Calculated properties

formula  space group  system  method  remark  result
TaNb2P3  C2/m  -  r2SCAN+rVV10  doubtful: it includes the strain energy of another functional's geometry  ΔE_f -0.7 eV/atom
AlB2-type YB2  -  -2% axial strain in the [11-20] direction  PET-MAD-S 1.6 (machine-learned potential)  without LO-TO splitting  highest phonon wavenumber at q = 0 (without LO–TO splitting) 629 1/cm